DFT results

polar Pca2₁ phase of HfO2 with 3.12 cat.% Ca and compensating vacancies on 1.56% of O sites, ε = +1% (biaxial), (001) film, Hf31CaO63 SQS supercell, uniform P reversal, oxygen moving across the cation planes via a Pbcm structure by DFT (PBEsol) (remark: not checked against measurements) → energy barrier for polarization reversal 168.7 meV per formula unit, energy of the switched state referenced to the as-built state, dopants staying on the same sites -0.1 meV per formula unit, Ps along c (ΔP/2) 67.1 μC/cm2
gas-phase reaction [MgBr2]2 → 2 MgBr2 by ωB97M(2)//PBE0-D3(BJ) (remark: not checked against measurements) → ΔH_diss(298 K) 156.7 kJ/mol
non-crystalline In-Ga oxide of metal composition In:Ga = 1:1, O atom (neighbours In at 2.09 Å (which has 6 O), In at 2.11 Å (6 O), In at 2.24 Å (5 O), In at 2.26 Å (6 O); 3.19 Å from the defect) at an O vacancy (charge +2; the missing O was bonded to 1 In and 2 Ga; nearest metals Ga at 1.9 Å, In at 2.5 Å, Ga at 2.7 Å, In at 3.4 Å and Ga at 3.5 Å) by r2SCAN ΔSCF (remark: not checked against measurements; a learned potential made the glass; includes a lasting rearrangement of the glass; without the cell's charged background, about 0.2 eV higher per unit of positive charge) → O 1s chemical shift in binding energy, referenced to the average of all O sites in the defect-free film 0.07 eV
surface-hydroxylated (0001) α-Al2O3 (areal density of bridging OH = 15.3 nm⁻²), Al atom (in C2H6AlO3; bonded to O and C, and to 3 O of the surface) of the adsorbed product of the step O-AlMe2* + O3 → O-AlMe(OOOMe)* (earlier: AlMe3 monomer binds at O-H and loses Me as CH4), adsorbed at a surface density of 0.73 × 10¹⁴ per cm² by HSE06 ΔSCF on r2SCAN+rVV10 geometries (remark: its lab check passed, but had no case like this; the product may have lower forms) → Al 2p3/2 chemical shift referenced to the substrate's own Al 2p3/2 line -0.04 eV
ZnInGaO4 [R3m], As on In's site, with the pure elements as reservoirs by HSE06 hybrid DFT (remark: not checked against measurements) → E_form (EF at midgap) 0.78 eV, ground-state defect charge for EF − EV = Eg/2 2 e, formation energy E_f of the defect with charge +2 for a Fermi level at the top of the valence band -2.26 eV
amorphous Ga-Zn oxide (Ga:Zn = 5:1), Zn atom (neighbours O at 1.96, 1.96, 2.02 and 2.11 Å; nearest metal Ga at 2.88 Å; 4.61 Å from the defect) at an O vacancy (charge +1; the missing O was bonded to 2 Ga and 1 Zn; nearest metals Ga at 1.5 Å, Zn at 2.3 Å, Ga at 2.4 Å, Ga at 3.0 Å and Zn at 3.5 Å) by r2SCAN meta-GGA (remark: a learned potential made the glass; this form is never the stable one in HSE06) → s-orbital spin population in the atom's PAW sphere 0.002 electrons, spin-up minus spin-down p occupancy of the atom's PAW sphere 0.001 electrons, d-orbital spin population in the atom's PAW sphere 0.003 electrons
a free-standing (112) film of 8 cation layers cut from tetragonal (P42/nmc) ZrO2, indexed on a 3.6 × 3.6 × 5.2 Å cell, with 3 H2O taken up on each face per 37 Å² cell by r2SCAN+rVV10 (remark: not checked against measurements; it may have no barrier to the lower form; only metastable) → layer-averaged cation Bader charge (cation layer 1 from the surface, mean of top and bottom) 2.69 e, layer-averaged cation Bader charge (cation layer 2 from the surface, mean of top and bottom) 2.69 e, layer-averaged cation Bader charge (cation layer 3 from the surface, mean of top and bottom) 2.69 e, layer-averaged cation Bader charge (cation layer 4 from the surface, mean of top and bottom) 2.68 e
LaRh2Ge2 [I4/mmm, tetragonal], cell and coordinates from the r²SCAN meta-GGA by HSE06 + Boltzmann transport with a constant mean free path (remark: not checked against measurements) → transverse Lorentz-force magnetoresistance Δρ/ρ (mean over three axes, B × MFP = 100 T nm) 0.54 %, transverse Lorentz-force magnetoresistance Δρ/ρ (mean over three axes, B × MFP = 1000 T nm) 16 %, ordinary (orbital) longitudinal magnetoresistance averaged over three axes at a field–mean-free-path product of 100 T nm 0.21 %, ordinary (orbital) longitudinal magnetoresistance averaged over three axes at a field–mean-free-path product of 1000 T nm 11 %
polar dissociation of an isolated POCl2 molecule to POCl⁺ and Cl⁻ by electron impact by CCSD(T)//ωB97X-D3(BJ) (remark: not checked against measurements) → 0 K thermochemical limit for the reaction 9.04 eV
cerium-doped Hf0.5Zr0.5O2, monoclinic P21/c polymorph, 12.5% cation-site doping, coherent with the (111) plane of the polar phase at +2% biaxial strain, in its own most stable orientation, one SQS supercell (Hf14Zr14Ce4O64) by r2SCAN meta-GGA (remark: not checked against measurements) → calculated band-gap energy (counting any defect levels) 2.49 eV
three-Ga-backed N dangling-bond trap near SiO$_2$ on polar-face Al$_{0.25}$Ga$_{0.75}$N, 0.9 Å into the Al0.25Ga0.75N from interface 2, the N face, (000-1), of Al0.25Ga0.75N against SiO2, total charge +1, reaction: N-H + H on an anion → bare N + H2 by r2SCAN meta-GGA (remark: one path at one site in one model; a lower spin state wasn't relaxed; only H's modes are counted; not checked against measurements) → ZPE correction to the forward barrier (H) -0.312 eV, ΔZPE of the forward barrier for D -0.221 eV, ZPVE correction to the reverse reaction barrier with H -0.025 eV, zero-point vibrational energy correction to the reverse activation barrier, deuterium isotope -0.018 eV, zero-point energy of the products minus that of the reactants, with hydrogen -0.287 eV, ΔZPE of reaction for D -0.203 eV
diplatinum silicide [I4/mmm, tetragonal], atomic site-swapping disorder, long-range atomic order 0.75, ordered limit 1, random limit 0 by DFT (PBEsol) (remark: even the perfect host changes shape in PBEsol, so it may not keep this structure; the lattice partly rebuilt itself on relaxing; a cell changed shape, which a film might not allow) → typical Si–Si nearest-neighbor distance 2.95 Å, typical separation of Si from its nearest Pt neighbour 2.37 Å, typical Pt–Pt nearest-neighbor distance 2.72 Å
scandium trialuminide [Pm-3m, cubic], germanium on a scandium site at an antiphase domain boundary lying on (111), fault vector 1/2[1-10] by r2SCAN (VASP) (remark: not checked against measurements; the reference site may not be converged) → E_seg at the site nearest the fault plane, negative for binding -1.060 eV, change in the fault energy per 1% of sites (of the Sc sites, estimated for a dilute random solution) -16.4 mJ/m²
N on O's site in amorphous In-Ga oxide (In:Ga = 3:1), at an O site originally bonded to Ga at 1.95 Å, In at 2.14 Å, In at 2.26 Å, In at 2.45 Å by r2SCAN meta-GGA (remark: a learned potential made the glass; not checked against measurements, and a related check on crystals missed; the RPA puts such levels lower in energy; one site in one model) → transition level ε(1+/1−) measured down from the CBM 0.49 eV
gas-phase dissociative ionization e⁻ + CuCl(SMe2) → CuCl⁺ + Me2S + 2 e⁻ by r2SCAN-D4//ωB97X-D3(BJ) (remark: not checked against measurements) → 0 K thermochemical limit for the reaction 11.89 eV
α-cristobalite SiO2(101) with 4.9 Q3 silanols (single Si-OH) per nm², reaction O-HfBr3* + NH3 → O-HfBr2(NH2)* + HBr (co-reactant's ligand exchange; following O-H* + HfBr4 → O-HfBr3* + HBr; the grafted Hf is bonded to one O and one OH of the surface), 1.63 nm² surface cell by transition-state theory on r2SCAN+rVV10 (remark: this method missed its lab check on barriers; the products lie above the transition state) → log rate (base 10, s⁻¹ per free site) with the gas at 1 Torr as the initial state, at 300 °C -2.8, log rate (base 10, s⁻¹ per free site) with the gas at 1 Torr as the initial state, at 400 °C -2.2, log10[k(100 °C)/s⁻¹], starting from the adsorbed state -9.4, log10[k(200 °C)/s⁻¹], starting from the adsorbed state -4.8, log10[k(300 °C)/s⁻¹], starting from the adsorbed state -1.8, log10[k(400 °C)/s⁻¹], starting from the adsorbed state 0.3
H loss from CH2OH* to give CHOH* and H* on Si-terminated C49-TiSi2(021) (a axis shortest, b axis longest) by harmonic transition-state theory on optB88-vdW//rev-vdW-DF2 (remark: the same calculation in rev-vdW-DF2 missed its lab check on barriers) → lg(k_fwd/s⁻¹) at 200 °C 3.0, lg(k_fwd/s⁻¹) at 300 °C 4.7, lg(k_fwd/s⁻¹) at 400 °C 5.9, log₁₀(k_−1/s⁻¹), reverse step, per site with θ = 1 for each reacting adsorbate, T = 300 °C 9.0
gas-phase reaction MoF6 + cyclo[NHSiH2NHSiH2] → Mo(NHSiH2NHSiH2F)F5, second reactant: a molecular model of a silazane ring of two Si; surface modeled: silicon nitride by transition-state theory with Eckart tunneling on ωB97M-V//ωB97X-D3(BJ) (remark: not checked against measurements; a structure keeps a stray imaginary mode; overstated, as the saddle lies below the reactants) → log10 k_HPL at 100 °C (k in cm³/molecule/s) -13.1, log10 k_HPL at 200 °C (k in cm³/molecule/s) -13.6, log10 k_HPL at 300 °C (k in cm³/molecule/s) -13.9, log10 k_HPL at 400 °C (k in cm³/molecule/s) -14.0
rock-salt TiN [Fm-3m], Nb on Ti's site next to a vacancy of Ti, in the lowest form on its migration path by r2SCAN meta-GGA (remark: not checked against measurements) → trace of the relaxation volume tensor -0.5 Å³
Pt single atom on suspended monolayer h-BN containing a four-atom vacancy cluster (N + 3 nearest neighbours) by RPBE on r2SCAN+rVV10 geometries (remark: the same calculation in r2SCAN+rVV10 missed its lab check) → adsorption energy at the most stable site, relative to the isolated atom (positive = bound) 5.32 eV, energy change from an adatom on the pristine sheet to the most stable site -4.29 eV
reaction Pt(MeCp)(CH3)* → Pt(MeCp)* + CH3* on Si-terminated PtSi(011) (axes b < a < c) by harmonic transition-state theory on r2SCAN+rVV10//rev-vdW-DF2 (remark: the same calculation in rev-vdW-DF2 missed its lab check on barriers) → lg(k_fwd/s⁻¹) at 200 °C 11.6, lg(k_fwd/s⁻¹) at 300 °C 11.9, lg(k_fwd/s⁻¹) at 400 °C 12.0, log₁₀(k_−1/s⁻¹), reverse step, per site with θ = 1 for each reacting adsorbate, T = 300 °C -0.9
amorphous In-Ga-Zn oxide (In:Ga:Zn = 1:3:2), O atom (bonded to 1 Ga and 3 Zn; 3.85 Å from the defect) at interstitial H (charge +1; as a hydroxyl; nearest metals Ga at 2.3 Å, Zn at 2.4 Å, Ga at 3.3 Å, Zn at 3.3 Å and Zn at 3.4 Å) by r2SCAN meta-GGA (remark: not checked against measurements; a learned potential made the glass; without the cell's charged background, about 0.2 eV higher per unit of positive charge; with the core hole its sign may differ) → O 1s binding energy shift in the initial-state approximation, relative to the O mean in the pristine film 0.62 eV, O 1s BE shift (initial state only, same atom, defective minus pristine) 0.08 eV
SiO2 on the polar faces of GaN, mean line of the regular O atoms inside the amorphous SiO2 in a stack by HSE06 ΔSCF (remark: one small model of the interface) → O 1s CEBE relative to Ev of GaN, calibrated using a single measured line 529.62 eV
bare (010) surface of NiSi (space group Pnma, b < a and b < c), surface Ni atom (bonded to 4 Si, and to Br of the adsorbate; 0.2 Å above the adsorbate-free surface's top heavy atom) beside intact adsorbed SiBr4, adsorbed at a surface density of 0.89 × 10¹⁴ per cm² by r2SCAN ΔSCF on r2SCAN+rVV10 geometries (remark: its lab check passed, but had no case like this; the thin slab distorts; the surface is metastable, as it has a lower form; at best metastable, as a reacted form is lower) → Ni 2p3/2 chemical shift referenced to the substrate's own Ni 2p3/2 line -0.84 eV, Ni 2p3/2 BE shift from the substrate line (initial-state part only) -0.85 eV, relaxation contribution to the Ni 2p3/2 chemical shift with respect to the substrate peak 0.01 eV
aqueous equilibrium [Hf(OH)4(H2O)2] + NO3⁻ + H⁺ ⇌ [Hf(NO3)(OH)3(H2O)3], ligand, in any protonation state: nitrate by ωB97M-V/SMD//B3LYP-D4 with no outer waters and a literature proton hydration energy (remark: not checked against measurements, and ωB97M-V/SMD's mean absolute error on binding constants is 8.1 log units) → log K at 25 °C 0.4, standard Gibbs free energy change for the reaction at 25 °C -2.2 kJ/mol
gaseous TaF3Cl2, name: dichlorotrifluorotantalum by r2SCAN-D4//ωB97X-D3(BJ) (remark: not checked against measurements) → vertical ionisation energy (VIE) 11.96 eV, adiabatic ionisation potential (AIP) 10.75 eV, E(neutral) − E(anion) with both at the neutral equilibrium geometry 0.96 eV, AEA 1.69 eV, vertical detachment energy (VDE) of the anion 2.28 eV
LaPd2Al3 [P6/mmm, hexagonal], cell and coordinates from the r²SCAN meta-GGA by r2SCAN + Boltzmann transport with a constant mean free path (remark: this method missed its lab check; the bands' parts of the mean Hall coefficient nearly cancel, so unequal scattering could change even its sign) → 295 K ordinary Hall coeff. (low field, B along a, − for electrons, + for holes) 0.227 ×10⁻¹⁰ m³/C, 295 K low-field ordinary Hall coefficient (B along c, electrons negative, holes positive) 1.49 ×10⁻¹⁰ m³/C, ordinary Hall coefficient R0 in the weak-field limit at 295 K, averaged over directions (negative for electron-like carriers) 0.648 ×10⁻¹⁰ m³/C
proton bound to O at the 180° domain wall on (11-20) in R3c LiNbO3, Y-wall geometry, charge state +1, defect at (0.875, 0.25, 0.625) in the paraelectric parent's rhombohedral setting, one defect per 82 Å² of wall area by r2SCAN on r2SCAN+rVV10 geometries (remark: not checked against measurements) → barrier to domain-wall motion in the defect-free reference, same wall area 0.214 eV
reaction Ru(acac)3(g) + 6 Al(C2H5)3(g) → RuAl6(s) + 3 CH3CHCHC(CH3)O(g) + 27/2 C2H4(g) + 9/2 C2H6(g) + 3 H2O(g), acac: acetylacetonate by ωB97M-V with measured sublimation enthalpies and rev-vdW-DF2's formation energy of the solid (remark: this method missed its lab check) → ΔH(298 K) of reaction 5.05 eV
O2 on the fluorinated rutile TiO2(110) surface carrying 5.2 terminal and 5.2 bridging F atoms per nm², non-dissociative adsorption, θ = 0.87 nm⁻² by ωB97M-V//r2SCAN+rVV10 (remark: not checked against measurements; depends on the slab's thickness; the surface is metastable, as it has a lower form) → E_ads (negative for stable adsorption) -0.11 eV
the gas-phase protolysis WOF4 + N2H4 → WO(NH2NH)F3 + HF by PBE0-D3(BJ)//ωB97X-D3(BJ) (remark: the same calculation in ωB97M-V missed its lab check on transition metals' reaction enthalpies) → H(products) − H(reactants) at 298 K 11.4 kJ/mol
V_O + NH near the interface of a-SiO2 on a-InGaZnO4 (model no. 2), 5.7 angstroms inside the SiO2 (amorphous) from interface 2 by r2SCAN meta-GGA (remark: one site in one model; not checked against measurements) → ΔE of passivation exchanging atoms with molecular N2 and H2 (negative means exothermic), EF = midgap of amorphous InGaZnO4 -1.70 eV, passivation reaction energy (negative if exothermic) from NH3, releasing H2, Fermi level at mid-gap of amorphous InGaZnO4 -0.71 eV